DFT results

clean TiN(100) surface, reaction MoCl5 → MoCl4* + Cl* at a full inhibitor layer of hexafluoroacetylacetone (enol) (bound by Hhfac → C5HO2F6* + ½ H2; 2.8 per nm²), 1.78 nm² cell, gas at 10 Pa by transition-state theory on optB88-vdW//r2SCAN+rVV10 (remark: not checked against measurements; an unconfirmed saddle; the adsorbed precursor is ionized, so this holds only at about one per cell; with estimated vibrations) → Arrhenius activation energy at 400 °C, relative to the adsorbed state 1.26 eV, common logarithm of the forward reaction rate coefficient (per second, from the adsorbed state) at 400 °C 1.3, log10(r_fwd / s⁻¹) per site at 400 °C, reverse reaction neglected -6.4
amorphous HfO2 with 6.7×10¹⁴ OH/cm², reaction O-H* + HfCp(NMe2)3 → O-Hf(C5H5)(NMe2)2* + HNMe2 (HfCp(NMe2)3 = (cyclopentadienyl)tris(dimethylamido)hafnium) at a full inhibitor layer of (dimethylamino)trimethylsilane (bound by SiMe3(NMe2) + H* → SiC3H9* + C2H7N; 2.5 per nm²), 1.19 nm² cell, gas at 10 Pa by transition-state theory on rev-vdW-DF2//r2SCAN+rVV10 (remark: not checked against measurements; a surface atom is drawn up, over an unknown barrier; an unconfirmed saddle; one patch of a glass that a learned potential made; with estimated vibrations) → Arrhenius activation energy at 250 °C, relative to the adsorbed state 2.08 eV, common logarithm of the forward reaction rate coefficient (per second, from the adsorbed state) at 250 °C -11.9, log10 of the rate constant of the reverse reaction in s⁻¹ at 250 °C 6.5, log10 of the reaction probability at 250 °C -25.2
a-Si3N4 with 4.3 NH2/nm² and 4.3 NH/nm², reaction [C5H7O2]* + Hf(OtBu)4 → OtBu* + [C5H7O2]Hf(OtBu)3 (Hf(OtBu)4 = tetrakis(tert-butoxo)hafnium) at a full inhibitor layer of acetylacetone (enol) (bound by Hacac + NH2* → C5H7O2* + NH3; 3.4 per nm²), 1.16 nm² cell, gas at 10 Pa by transition-state theory on rev-vdW-DF2//r2SCAN+rVV10 (remark: not checked against measurements; crowded by its periodic images; from a constrained structure, not a true saddle; its edge-sharing tetrahedra may be unusually reactive; one patch of a glass that a learned potential made; the slab has a lower form; with estimated vibrations) → Arrhenius activation energy at 250 °C, relative to the adsorbed state 7.28 eV, common logarithm of the forward reaction rate coefficient (per second, from the adsorbed state) at 250 °C -60.1
amorphous SiO2 with 4.1×10¹⁴ OH/cm², reaction [C6H14Si]H* + RuO4 → [C6H14Si]ORuO2(OH)* at a full inhibitor layer of butyl(dimethylamino)dimethylsilane (bound by SiMe2(nBu)(NMe2) + H* → SiC6H15* + C2H7N; 2.1 per nm²), less one molecule per cell,, 1.45 nm² cell, gas at 10 Pa by transition-state theory on r2SCAN+rVV10 (remark: not checked against measurements; one patch of a glass that a learned potential made; the slab has a lower form; with estimated vibrations) → Arrhenius activation energy at 250 °C, relative to the adsorbed state 1.02 eV, log10(ν / s⁻¹) of the reaction out of the adsorbed state at 250 °C 12.1, common logarithm of the forward reaction rate coefficient (per second, from the adsorbed state) at 250 °C 2.2, log10 of the rate constant of the reverse reaction in s⁻¹ at 250 °C -2.3, log10 of the reaction probability at 250 °C -9.0
bare ruthenium(0001), reaction HfCp(OMe)3 → C8H13HfO3* + H* (by C-H scission; HfCp(OMe)3 = (cyclopentadienyl)trimethoxohafnium) at a full inhibitor layer of butanethiol (bound by BuSH → C4H9S* + ½ H2; 5.7 per nm²), less one molecule per cell,, 1.57 nm² cell, gas at 10 Pa by transition-state theory on rev-vdW-DF2//r2SCAN+rVV10 (remark: not checked against measurements; an unconfirmed saddle; with estimated vibrations) → Arrhenius activation energy at 250 °C, relative to the adsorbed state 1.37 eV, common logarithm of the forward reaction rate coefficient (per second, from the adsorbed state) at 250 °C -4.8, log10 of the rate constant of the reverse reaction in s⁻¹ at 250 °C 6.4, log10 of the reaction probability at 250 °C -19.0
amorphous Al2O3 with 7.2 OH per nm², reaction O-H* + SiH2Cl2 → O-SiH2Cl* + HCl, 1.11 nm² cell, gas at 10 Pa by transition-state theory on r2SCAN+rVV10 (remark: this method missed its lab check on sticking probabilities; includes a surface proton's move; one patch of a glass that a learned potential made; other bonds change too; the saddle covers only part of the step; the slab has a lower form) → Arrhenius activation energy at 250 °C, relative to the adsorbed state 0.18 eV, log10(ν / s⁻¹) of the reaction out of the adsorbed state at 250 °C 12.7, common logarithm of the forward reaction rate coefficient (per second, from the adsorbed state) at 250 °C 11.0
bare copper(111), reaction [C5HF6O2]* + HfCl4 → Cl* + [C5HF6O2]HfCl3* at a full inhibitor layer of hexafluoroacetylacetone (enol) (bound by Hhfac → C5HO2F6* + ½ H2; 2.7 per nm²), 1.48 nm² cell, gas at 10 Pa by transition-state theory on rev-vdW-DF2//r2SCAN+rVV10 (remark: not checked against measurements; a higher saddle may lie on the way; from a constrained structure, not a true saddle; the top may be a constrained point on the way into the layer; with estimated vibrations) → Arrhenius activation energy at 250 °C, relative to the adsorbed state 0.69 eV, common logarithm of the forward reaction rate coefficient (per second, from the adsorbed state) at 250 °C 6.9, log10 of the reaction probability at 250 °C -7.7
bare Mo(110), reaction Ru(tmm)(CO)3 → C7H5O3Ru* + H* (by C-H scission; Ru(tmm)(CO)3 = tricarbonyl(trimethylenemethane)ruthenium) at a full inhibitor layer of ethanol (bound by EtOH → C2H5O* + ½ H2; 5.9 per nm²), less one molecule per cell,, 1.54 nm² cell, gas at 10 Pa by transition-state theory on optB88-vdW//r2SCAN+rVV10 (remark: not checked against measurements; a lower path may exist; from a constrained structure, not a true saddle; the inhibitors move aside, over an unknown barrier; the reference layer relaxed to a lower form; the top may be a constrained point on the way into the layer; with estimated vibrations) → Arrhenius activation energy at 250 °C, relative to the adsorbed state 1.05 eV, common logarithm of the forward reaction rate coefficient (per second, from the adsorbed state) at 250 °C 3.8, log10 of the rate constant of the reverse reaction in s⁻¹ at 250 °C 4.8, log10 of the reaction probability at 250 °C -11.1
bare tungsten(110), reaction HfCp(NMe2)3 → C11H22HfN3* + H* (by C-H scission; HfCp(NMe2)3 = (cyclopentadienyl)tris(dimethylamido)hafnium) at a full inhibitor layer of benzenethiol (bound by PhSH → C6H5* + S* + ½ H2; 2.0 per nm²), 1.48 nm² cell, gas at 10 Pa by transition-state theory on r2SCAN+rVV10 (remark: not checked against measurements; with estimated vibrations) → Arrhenius activation energy at 250 °C, relative to the adsorbed state 0.46 eV, log10(ν / s⁻¹) of the reaction out of the adsorbed state at 250 °C 8.2, common logarithm of the forward reaction rate coefficient (per second, from the adsorbed state) at 250 °C 3.7, log10 of the reaction probability at 250 °C -6.4